Crystal & Space group & System & Functional & Remark & Result \\
\hline
amorphous Ta2O5 with 4.7 OH per nm² & - & reaction [C5H7O2]* + Hf(NMe2)4 → NMe2* + [C5H7O2]Hf(NMe2)3* (Hf(NMe2)4 = tetrakis(dimethylamido)hafnium) at a full inhibitor layer of acetylacetone (enol) (bound by Hacac + OH* → C5H7O2* + H2O; 3.1 per nm²), less one molecule per cell,, 1.27 nm² cell & HSE06-D3(BJ)//r2SCAN+rVV10 & not checked against measurements; from a constrained structure, not a true saddle; one patch of a glass that a learned potential made; the slab has a lower form & transition-state level, with the zero of energy at the separated reactants -0.94 eV \\
AlH(CH3)I on the Al-terminated (110) surface of Al3Ti & - & - & detailed balance with unit sticking on rev-vdW-DF2 & this method missed its lab check on binding energies & base-10 logarithm of the desorption rate constant in s⁻¹ at 200 °C -2.4; base-10 logarithm of the desorption rate constant in s⁻¹ at 300 °C 1.0; base-10 logarithm of the desorption rate constant in s⁻¹ at 400 °C 3.4 \\
monolayer MoS2, with one top S in 16 missing & - & etch step CCl4(g) → CCl3 (near the surface, with no covalent bond to it) + Cl (on 3 Mo) (CCl4 breaking its C-Cl bond), surface unit cell of 1.40 nm² & rev-vdW-DF2//r2SCAN+rVV10 & not checked against measurements; the path was followed in a higher electronic state & reaction energy ΔEr from the isolated reactants to the product -0.52 eV \\
gas-phase reaction PMe2(SH) → PMe2 + SH & - & - & ωB97M(2)//PBE0-D3(BJ) & not checked against measurements & bond strength as the dissociation enthalpy at T = 298 K 296.2 kJ mol⁻¹ \\
splitting of a free PF3 molecule into neutral PF2 and F fragments & - & - & r2SCAN-D4//ωB97X-D3(BJ) & not checked against measurements & 0 K bond dissociation energy 5.52 eV \\
PtO2_ads on platinum (111) & - & - & detailed balance with unit sticking on optB88-vdW//rev-vdW-DF2 & the same calculation in rev-vdW-DF2 missed its lab check on binding energies & base-10 logarithm of the desorption rate constant in s⁻¹ at 200 °C -13.7; base-10 logarithm of the desorption rate constant in s⁻¹ at 300 °C -8.4; base-10 logarithm of the desorption rate constant in s⁻¹ at 400 °C -4.6 \\
gaseous BI & - & name: boron monoiodide & ωB97M-V//ωB97X-D3(BJ) & - & IE_v 9.48 eV; adiabatic IP 9.28 eV \\
4H-silicon carbide & P6_3mc, no. 186 & interstitial Ta & hybrid DFT (HSE06) & a lower state may be missing; this method missed its lab check on levels & emission bandwidth at 300 K for hole capture by a center of charge +1 0.41 eV \\
charge-compensated Y-doped tetragonal ZrO2 (P42/nmc) with Y on 6.25% of cation sites and vacancies on 1.56% of O sites & - & in-plane lattice fixed to the polar phase's (001) plane at -1% biaxial strain, most stable orientation of this phase, one Zr30Y2O63 special quasirandom structure & DFT (r2SCAN) & not checked against measurements & average high-frequency dielectric constant ε∞ 4.99 \\
H-terminated Ge(111) (one H per surface Ge atom) & - & etch step (*Ge)3GeH + HF(g) + H2O(g) → (*Ge)2GeHF + *GeH + H2O(g) (HF breaking the Ge-Ge back bond, with H2O as the proton's relay), 1.25 nm² supercell & r2SCAN+rVV10 & - & bond length d_Ge–F in the product for the bond formed in the reaction 1.78 Å; bond length d_Ge–H in the product for the bond formed in the reaction 1.53 Å \\
the reaction Ru(C6H6)(chd)* → Ru(cyclo[CH2CHCHCHCHCH])(C6H6)* + H* on Ru(0001) precovered with 7.5 NH per nm² & - & 1.59 nm² cell, chd: 1,3-cyclohexadiene & rev-vdW-DF2 & this method missed its lab check on clean surfaces' barriers; it binds differently on the clean surface & transition-state destabilisation relative to the clean surface, both energies referenced to the gas (positive = less stable) 0.55 eV \\
zirconium (Zr) & P6_3/mmc, no. 194 & W_Zr at the (0001) I2 stacking fault & PBEsol on r2SCAN geometries & not checked against measurements; a lower structure may be missing & ΔE_seg (site adjacent to the fault plane, nearest position, negative = segregation favored) -0.146 eV; segregation energy at the lowest-energy site near the fault (negative = bound) -0.180 eV \\
TiO2 in the amorphous state & - & one Ar atom, diffusion bottleneck in a single cell, its center 1.37 Å from the closest atom of the guest-free glass, closest contact d(Ar–O) = 2.49 Å & r2SCAN on r2SCAN+rVV10 geometries & not checked against measurements; a learned potential made the glass; bonds of the glass change; what the saddle joins is unconfirmed; the barrier is only a lower bound for its path; a lower path may be missing; the top is approximate, as no saddle converged & gas permeation barrier, taken as the maximum insertion energy along the easiest path through the glass with respect to the free gas 4.34 eV; migration barrier from the lowest-energy site to the highest saddle point on the most favorable path through the glass 2.82 eV \\
a-InGaZnO (In:Ga:Zn = 1:1:2) & - & O atom (bonded to 1 Ga and 2 Zn; 2.90 Å from the defect) at an O vacancy holding one H (charge -1; as H on metal; the missing O was bonded to 2 In and 2 Zn; nearest metals Zn at 1.6 Å, In at 1.9 Å, Zn at 2.3 Å, In at 2.8 Å and Zn at 3.5 Å) & DFT (r2SCAN) & such values missed their lab check; a learned potential made the glass; metals trap two of the electrons, and in HSE06 such forms are almost never as stable as charge +1 & ¹⁷O quadrupolar coupling constant C_Q 4.59 MHz; asymmetry parameter of the nuclear quadrupole interaction 0.54 \\
hydroxylated wurtzite ZnO(0001) (5.6 bridging OH/nm²) & - & surface Zn atom (bonded to 4 O, and to Cl of the adsorbate; 1.2 Å below the adsorbate-free surface's top heavy atom) beside reacted BCl3 (split into BCl (on O) and 2 × Cl (on Zn)), surface coverage 0.92 nm⁻² & r2SCAN+rVV10 & the slab has an unscreened polarization field; other products may be lower & Zn-O bond length (min) 1.99 Å; longest Zn-O bond distance 2.10 Å; interatomic distance of the Zn-Cl bond (substrate to adsorbate) 2.61 Å \\
amorphous In-Ga-Zn oxide (In:Ga:Zn = 5:1:3) & - & In atom (bonded to 5 O; 3.09 Å from the defect) at interstitial H (charge +1; as a hydroxyl; nearest metals Zn at 2.4 Å, In at 2.6 Å, Ga at 2.6 Å, In at 2.8 Å and In at 3.1 Å) & DFT (r2SCAN) & not checked against measurements; a learned potential made the glass; without the cell's charged background, about 0.2 eV higher per unit of positive charge; with the core hole its sign may differ & initial-state indium 1s core-electron binding energy minus its mean value in the film without defects 0.35 eV; In 1s binding energy shift in the initial-state approximation, relative to the same atom without the defect 0.20 eV \\